When Li2TaSbO6 in P-1 is calculated with HSE06, the calculated VBM–CBM gap is 4.99 eV.